{"formula": "third saddle point on the path by which water, aided by H3PO4, cleaves the Si–N bond of the silicon nitride model compound Si(NHSiH3)2(NH2)-NHSiH3 in aqueous solution", "case": "3 further explicit waters, etchant at 1 mol/L, associative path; at this point: Si-N breaks", "xc": "B3LYP-D4/C-PCM", "Si-N distance (bond to the leaving group) [Å]": 2.536, "magnitude of the imaginary frequency [cm-1]": 132}
{"formula": "third transition state in the aqueous cleavage of the Si-N bond of Si(NH2)3-NH2 (a cluster model of silicon nitride) by acid hydrolysis with H3O⁺", "case": "3 further explicit waters, etchant at 1 mol/L, associative path; at this point: Si-N breaks", "xc": "B3LYP-D4/C-PCM", "Si-N distance (bond to the leaving group) [Å]": 3.105, "magnitude of the imaginary frequency [cm-1]": 82}
{"formula": "the first transition state in the aqueous cleavage of the Si-N bond of Si(NH2)3-NHSi(NH2)3 (a cluster model of silicon nitride) by water (helped by H3PO4)", "case": "3 further explicit waters, etchant at 1 mol/L, associative path; at this point: Si-O forms", "xc": "B3LYP-D4/C-PCM", "Si-N distance (bond to the leaving group) [Å]": 1.722, "magnitude of the imaginary frequency [cm-1]": 122, "Si-O distance (forming bond) [Å]": 2.336, "angle between the forming bond and the bond to the leaving group [degrees]": 84}
{"formula": "the transition state of the gas-phase reaction C6H5NH2 + Si(OCH3)(OSiH3)3 → CH3OH + Si(OSiH3)3(NHC6H5)", "case": "singlet path; second reactant: a molecular model of a methoxy group; surface modeled: silica", "xc": "ωB97X-D3(BJ)", "Si-N distance (forming bond) [Å]": 1.90, "Si-N Mayer bond order (forming bond)": 0.77}
{"formula": "fourth transition state in the aqueous cleavage of the Si-N bond of Si(OSiH3)2(OH)-NHSiH3 (a cluster model of silicon oxynitride) by F⁻", "case": "3 further explicit waters, etchant at 1 mol/L, associative path; at this point: Si-N breaks", "xc": "B3LYP-D4/C-PCM", "Si-N distance (bond to the leaving group) [Å]": 2.321, "magnitude of the imaginary frequency [cm-1]": 113}
{"formula": "the second intermediate in the aqueous cleavage of the Si-N bond of Si(NH2)3-NHSi(CH3)3 (a cluster model of SiCN) by HF", "case": "3 further explicit waters, etchant at 1 mol/L, associative path; at this point: adduct", "xc": "B3LYP-D4/C-PCM", "Si-N distance (bond to the leaving group) [Å]": 1.849, "Si-F distance (new bond) [Å]": 1.703, "angle between the new bond and the bond to the leaving group [degrees]": 90}
{"formula": "first intermediate of Si-N bond cleavage by NH2O⁻ in the silicon nitride cluster model Si(NHSiH3)2(OH)-NHSiH3 in aqueous solution", "case": "3 further explicit waters, etchant at 1 mol/L, associative path; at this point: adduct", "xc": "B3LYP-D4/C-PCM", "Si-N distance (bond to the leaving group) [Å]": 1.829}
{"formula": "the second transition state in the aqueous cleavage of the Si-N bond of Si(OH)3-NHSiH3 (a cluster model of silicon nitride) by NH2OH (by its O)", "case": "3 further explicit waters, etchant at 1 mol/L, associative path; at this point: H transfer", "xc": "B3LYP-D4/C-PCM", "Si-N distance (bond to the leaving group) [Å]": 1.993, "magnitude of the imaginary frequency [cm-1]": 987}
{"formula": "third transition state in the aqueous cleavage of the Si-N bond of Si(NH2)2(OH)-NHSiH3 (a cluster model of silicon nitride) by water", "case": "3 further explicit waters, in pure water, associative path; at this point: H transfer", "xc": "B3LYP-D4/C-PCM", "Si-N distance (bond to the leaving group) [Å]": 1.917, "magnitude of the imaginary frequency [cm-1]": 1006}
{"formula": "first transition state in the aqueous cleavage of the Si-N bond of Si(NHSiH3)3-NH2 (a cluster model of silicon nitride) by water (helped by H2PO4⁻)", "case": "3 further explicit waters, etchant at 1 mol/L, associative path; at this point: Si-O forms and H transfer", "xc": "B3LYP-D4/C-PCM", "Si-N distance (bond to the leaving group) [Å]": 1.880, "magnitude of the imaginary frequency [cm-1]": 609, "Si-O distance (forming bond) [Å]": 1.979, "angle between the forming bond and the bond to the leaving group [degrees]": 80}
{"formula": "gaseous Si(NEt2)⁺", "case": "singlet, cation of: (diethylamido)silicon", "xc": "ωB97X-D3(BJ)", "Si-N distance [Å]": 1.655}
{"formula": "the first intermediate in the aqueous cleavage of the Si-N bond of Si(NH2)2(OH)-NH2 (a cluster model of silicon nitride) by HF2⁻", "case": "3 further explicit waters, etchant at 1 mol/L, associative path; at this point: adduct", "xc": "B3LYP-D4/C-PCM", "Si-N distance (bond to the leaving group) [Å]": 1.748, "Si-F distance (new bond) [Å]": 1.724, "angle between the new bond and the bond to the leaving group [degrees]": 92}